Crystal  Symmetry  System  Functional  Remark  Result
lithium orthotantalate (Li₃TaO₄)  C2/m, monoclinic  (010) face, film thickness 6.1 Å  HISS+SOC  doubtful: it includes the strain energy of another functional's geometry  surface energy 1.3 J/m2
MgPdF₄  -  film with its surfaces parallel to the (010) planes, approximately 13 Å in thickness, {110}-oriented in the parent tetragonal frame, hydrogen in place of the outermost fluorine  HSE06 hybrid DFT  -  work function 6.1 eV
Ba₂Au₃Si  Pmm2, orthorhombic  neutral missing Au atom (next to 2 Si), 24-atom cell, μi = μi(pure element)  DFT (PBEsol)  -  formation energy 1.6 eV
Ge5Si3C2  Imm2  (010) surface, 3.6 Å film  HSE06 hybrid DFT  -  computed band gap 0.0 eV
IrIn₆  P4/mmm, tetragonal  Ge substituting for In (site 1 of 3), 1 out of 24  r2SCAN meta-GGA  -  density of states within about 0.4 eV of the Fermi level 0.392 states/eV per atom
La₅Sn₃O  P6₃/mcm, hexagonal  C substituting for O, 1 out of 4  DFT-LDA  doubtful: it includes the strain energy of another functional's geometry  substitution energy 6.2 eV
Hf₃Zr₂C₅  I4/mmm, tetragonal  (110) face, film thickness 4.6 Å  HSE06 hybrid DFT  -  work function 3.1 eV
Zr₂TiSnTe₈  P2/m, monoclinic  atomically thin sheet, 1L nanosheet  HSE06+D3(BJ)  doubtful: it includes the strain energy of another functional's geometry  formation energy -0.5 eV/atom